Crystal	Symmetry	Functional	Shortest distance from Sr to its first shell of neighbours [Å]	Longest distance from Sr to its first shell of neighbours [Å]
Au2Ba3OSr	C2/m	r2SCAN meta-GGA	2.492	2.492
Sr2Ca2MgCdP4	Cm	r2SCAN meta-GGA	3.044	3.224
GeO2Sr2Te2	C2/m	HSE06 hybrid DFT	2.499	2.573
Bi2Cd3MgSb2Sr2	Cm	HSE06 hybrid DFT	3.369	3.430
Sr2Bi2O2Se3	C2/m	HSE06 hybrid DFT	2.472	2.493